Simulation summary

Task: estimate the r²SCAN result for Si6P2S in No. 51.
Answer: mean surface energy of the equilibrium morphology 0.77 J/m^2, proportion of the equilibrium particle surface occupied by the dominant facet type 35 %, flatness of the minimum-surface-energy crystal shape 1.33, degree of elongation of the equilibrium particle shape 1.17, sphericity of the Wulff shape 0.90 and formation energy E_f of 5 nm NPs 0.007 eV/atom

Task: estimate the r²SCAN result for Ni2Pr2I in No. 194.
Answer: mean surface energy of the equilibrium morphology 0.62 J/m^2, proportion of the equilibrium particle surface occupied by the dominant facet type 53 %, flatness of the minimum-surface-energy crystal shape 2.46, degree of elongation of the equilibrium particle shape 1, sphericity of the Wulff shape 0.81 and formation energy E_f of 5 nm NPs -0.579 eV/atom

Q: What does r²SCAN give for SrLa3Ga5Si in Amm2?
A: The mean surface energy of the equilibrium morphology is 0.72 J/m^2, the flatness of the minimum-surface-energy crystal shape is 1.97, the degree of elongation of the equilibrium particle shape is 1.08 and the formation energy E_f of 5 nm NPs is -0.569 eV/atom.

Q: What does r²SCAN give for Th2N2BrCl in No. 99 (face: (0 0 1))?
A: The mean surface energy of the equilibrium morphology is 0.34 J/m^2, the proportion of the equilibrium particle surface occupied by the dominant facet type is 76 %, the flatness of the minimum-surface-energy crystal shape is 7, the degree of elongation of the equilibrium particle shape is 1, the formation energy E_f of 5 nm NPs is -2.235 eV/atom and the relative area of the {001} form in the equilibrium morphology is 76 %.

Q: What does r2SCAN+rVV10 give for IrLiS2 in No. 164 (face: (0 0 1))?
A: The mean surface energy of the equilibrium morphology is 1.01 J/m^2, the proportion of the equilibrium particle surface occupied by the dominant facet type is 37 %, the flatness of the minimum-surface-energy crystal shape is 1.68, the degree of elongation of the equilibrium particle shape is 1, the sphericity of the Wulff shape is 0.88 and the formation energy E_f of 5 nm NPs is -0.748 eV/atom.

Q: What does r²SCAN give for Er2LaS3F3 in No. 129?
A: The mean surface energy of the equilibrium morphology is 0.55 J/m^2, the proportion of the equilibrium particle surface occupied by the dominant facet type is 46 %, the flatness of the minimum-surface-energy crystal shape is 1.8, the degree of elongation of the equilibrium particle shape is 1, the sphericity of the Wulff shape is 0.86 and the formation energy E_f of 5 nm NPs is -3.280 eV/atom.

Q: What does r²SCAN give for Li2CN2 in I4/mmm?
A: The mean surface energy of the equilibrium morphology is 0.37 J/m^2, the proportion of the equilibrium particle surface occupied by the dominant facet type is 100 %, the flatness of the minimum-surface-energy crystal shape is 1, the degree of elongation of the equilibrium particle shape is 1.68, the sphericity of the Wulff shape is 0.80 and the formation energy E_f of 5 nm NPs is -0.725 eV/atom.

Q: What does r²SCAN give for ZrOSe in No. 129?
A: The mean surface energy of the equilibrium morphology is 0.31 J/m^2, the proportion of the equilibrium particle surface occupied by the dominant facet type is 79 %, the flatness of the minimum-surface-energy crystal shape is 7.05, the degree of elongation of the equilibrium particle shape is 1, the sphericity of the Wulff shape is 0.52 and the formation energy E_f of 5 nm NPs is -2.534 eV/atom.